As substituting for Si at the Σ19 (331)[1-10] symmetric tilt grain boundary in diamond-cubic Si (substituting on the most compressed Si site, charge 0, one solute atom per 0.97 nm²) was studied in r²SCAN (remark: not checked against measurements; a carrier is delocalized, so it depends on the cell's size), where its segregation energy from a substitutional site in bulk Si (negative if bound) equals -0.22 eV.